InAl₂N₃ (Cmc2₁), C incorporated on the N sublattice (3-fold site), 16.7% C doping by DFT (PBE) => lattice constant a 9.865 Å, b-axis lattice constant 5.683 Å, cell length c 5.356 Å, average distance from the impurity site to the 3 nearest atoms 1.996 Å, relative change in mean atomic volume 2.875 %